| compound | symmetry | system | theory | remark | result |
|---|---|---|---|---|---|
| hexagonal Cu6InSn | P-6m2 | 1 + 1 superlattice | DFT-PBEsol | - | near-Fermi-level density of states (DOS, window half-width ≈ 0.4 eV) 0.293 states/eV per atom |
| tetragonal BaSrMg2Co2Ga4 | P4/mmm | 1 + 1 superlattice | HISS | - | near-Fermi-level density of states (DOS, window half-width ≈ 0.4 eV) 0.469 states/eV per atom |
| orthorhombic ZrTiSi2 | Pmmm | - | DFT-PBEsol | - | near-Fermi-level density of states (DOS, window half-width ≈ 0.4 eV) 0.566 states/eV per atom |
| hexagonal Al2SbAs | P-6m2 | 1 + 1 superlattice | sX-LDA | - | near-Fermi-level density of states (DOS, window half-width ≈ 0.4 eV) 0.308 states/eV per atom |
| hexagonal YNi | P6_3/mmc | - | r²SCAN+rVV10 | - | near-Fermi-level density of states (DOS, window half-width ≈ 0.4 eV) 0.597 states/eV per atom |
| Cu4Ge2Se3S3 | Pmm2 | 1 + 1 superlattice | SCAN | - | near-Fermi-level density of states (DOS, window half-width ≈ 0.4 eV) 0.160 states/eV per atom |
| trigonal PdCuIn2Bi | P3m1 | - | DFT-PBEsol | - | near-Fermi-level density of states (DOS, window half-width ≈ 0.4 eV) 0.387 states/eV per atom |
| hexagonal HfZrC2 | P6_3/mmc | - | r²SCAN-L | - | near-Fermi-level density of states (DOS, window half-width ≈ 0.4 eV) 0.179 states/eV per atom |
| tetragonal NbMnNi2 | I4/mmm | - | DFT-r2SCAN | - | near-Fermi-level density of states (DOS, window half-width ≈ 0.4 eV) 0.677 states/eV per atom; spin polarization around the Fermi energy -49.04 %; maximum spin magnetic moment on a single atom 3.064 Bohr magnetons |
| rhombohedral Er2Ir3Ga | R-3m | - | DFT-PBEsol | - | near-Fermi-level density of states (DOS, window half-width ≈ 0.4 eV) 2.018 states/eV per atom; spin polarization around the Fermi energy -68.02 %; maximum spin magnetic moment on a single atom 2.585 Bohr magnetons |
| HfZrGe4 | Amm2 | 1 + 1 superlattice | BLYP | - | near-Fermi-level density of states (DOS, window half-width ≈ 0.4 eV) 0.296 states/eV per atom |
| ScCoC2 | Amm2 | - | rVV10 | - | near-Fermi-level density of states (DOS, window half-width ≈ 0.4 eV) 0.436 states/eV per atom |
| tetragonal CaMgLa2Ga8 | P-4m2 | 2 + 2 superlattice | r²SCAN+SOC | - | near-Fermi-level density of states (DOS, window half-width ≈ 0.4 eV) 0.483 states/eV per atom |
| monoclinic Hf2ZrTiN2 | Pm | 1 + 1 superlattice | r²SCAN+SOC | - | near-Fermi-level density of states (DOS, window half-width ≈ 0.4 eV) 0.665 states/eV per atom |
| tetragonal TiCo2Rh | P4/mmm | - | DFT-r2SCAN | - | near-Fermi-level density of states (DOS, window half-width ≈ 0.4 eV) 1.122 states/eV per atom; shear modulus (VRH average) 127.6 GPa; isotropic Young's modulus in the Voigt–Reuss–Hill (VRH) scheme 325.4 GPa; elastic tensor component C11 354.2 GPa; elastic tensor component C12 196.1 GPa; elastic tensor component C13 180.7 GPa |
| hexagonal MnCrB4 | P6/mmm | 2 + 2 superlattice | DFT-PBEsol | - | near-Fermi-level density of states (DOS, window half-width ≈ 0.4 eV) 0.562 states/eV per atom; spin polarization around the Fermi energy 28.93 %; maximum spin magnetic moment on a single atom 1.729 Bohr magnetons; magnetocrystalline anisotropy energy (positive for an easy axis) -0.017 meV per atom; magneto-crystalline anisotropy energy (MAE) per volume (positive values favour an easy axis) -0.378 MJ/m³; M_orb for the most magnetic atomic species -0.002 Bohr magnetons |
| trigonal Pt2Al3 | P-3m1 | - | HISS | - | near-Fermi-level density of states (DOS, window half-width ≈ 0.4 eV) 0.146 states/eV per atom |
| hexagonal V2N | - | - | DFT-HSE06 | - | near-Fermi-level density of states (DOS, window half-width ≈ 0.4 eV) 0.374 states/eV per atom |
| tetragonal Ta2Zr2In2AlGa | P4mm | 1 + 1 superlattice | rMS-RPBEl | - | near-Fermi-level density of states (DOS, window half-width ≈ 0.4 eV) 0.489 states/eV per atom |
| La2FeRuAl6 | P4/mmm | 1 + 1 superlattice | N12 | - | near-Fermi-level density of states (DOS, window half-width ≈ 0.4 eV) 0.480 states/eV per atom |
| hexagonal NbMoC2 | P6_3/mmc | - | DFT-r2SCAN | - | near-Fermi-level density of states (DOS, window half-width ≈ 0.4 eV) 0.738 states/eV per atom |
| CrB-type NiB | - | - | DFT-r2SCAN | - | near-Fermi-level density of states (DOS, window half-width ≈ 0.4 eV) 0.292 states/eV per atom; shear modulus (VRH average) 122.2 GPa; isotropic Young's modulus in the Voigt–Reuss–Hill (VRH) scheme 319.6 GPa; Poisson's ratio (Voigt–Reuss–Hill average) 0.308; polycrystalline longitudinal sound velocity 7.762 km/s; speed of sound (shear waves, polycrystal) 4.089 km/s |
| Mg2Cd4AlGa | Amm2 | 1 + 1 superlattice | DFT-r2SCAN | doubtful: the cells may differ in a second way, such as a distortion that only some of them made, so their differences needn't come from the stated change | near-Fermi-level density of states (DOS, window half-width ≈ 0.4 eV) 0.283 states/eV per atom |
| rhombohedral Sc4CoZnAlGa | R-3m | 2 + 2 superlattice | DFT-PBEsol | - | near-Fermi-level density of states (DOS, window half-width ≈ 0.4 eV) 0.579 states/eV per atom; spin polarization around the Fermi energy 7.08 %; maximum spin magnetic moment on a single atom 0.875 Bohr magnetons |